Compound & Symmetry & Case & Functional & Seebeck coefficient at 900 K (doping 1e+18 per cm³) [μV/K] & Seebeck coefficient at 900 K (doping 1e+19 per cm³) [μV/K] & Seebeck coefficient at 900 K (doping 1e+20 per cm³) [μV/K] & Seebeck coefficient at 900 K (doping 1e+21 per cm³) [μV/K] \\
\hline
C₂K₂Pd & P3̄m1 & n-type carriers & r2SCAN + SOC & -642 & -445 & -252 & -90 \\
Hf₂O₅Se₂Y₂ & I4/mmm & n-type carriers & r2SCAN + SOC & -680 & -481 & -284 & -96 \\